Computed values

crystal, symmetry, system, theory, result
Ag2CdSiTe3S, No. 8, -, HSE06+D3, magnetic moment 0.00 Bohr magnetons per atom
Mg14Sb9, No. 166, -, r2SCAN+rVV10, computed minimum direct band gap 0.18 eV
ThGe, P63/mmc, -, HSE06, computed E_gap 0.00 eV
chalcopyrite magnesium silicon arsenide, -, (110) surface plane, r2SCAN, VBM depth below vacuum 5.46 eV